Calculated properties

r²SCAN, with independent particles run on triclinic TiSn4O10 (space group P-1), gap: own, wavelength: 633, pitch: 285, height: 316 finished: n (film, λ = 633 nm) = 2.21, thin-film extinction coefficient (k) at λ = 633 nm = 0.00
r²SCAN with the gap of G₀W₀@r²SCAN, with independent particles run on orthorhombic La2Ti2O7 (space group Cmc21), gap: G0W0, wavelength: 633, pitch: 285, height: 316 finished: n (film, λ = 633 nm) = 2.19, thin-film extinction coefficient (k) at λ = 633 nm = 0.00
r²SCAN with the gap of HSE06, with independent particles run on orthorhombic SrPbTi2O6 (space group Amm2), gap: HSE06, wavelength: 633, pitch: 285, height: 316 finished: n (film, λ = 633 nm) = 2.41, thin-film extinction coefficient (k) at λ = 633 nm = 0.00